Crystal, System, Theory, Remark, Energy from the valence band maximum to the vacuum level (average of both surfaces) [eV], Electron affinity referenced to the mean vacuum level of the two surfaces [eV], Calculated band gap (counting any surface states) [eV]
"slab model of the monoclinic HfO2 (-101) surface (P21/c, free-standing, 8 cation layers)", with 1 adsorbed H2O per face in a 35 Å² surface unit cell, r2SCAN+rVV10, not checked against measurements; sensitive to the arrangement of H; the k-mesh can miss a band edge, 6.96, 2.30, 4.7